Within revPBE, a 2D sheet of Hf<sub>3</sub>SeS<sub>5</sub> (remark: doubtful: it includes the strain energy of another functional's geometry) is found to have a mixing energy relative to isostructural HfSe<sub>2</sub> and HfS<sub>2</sub> sheets of -0.060 meV/atom.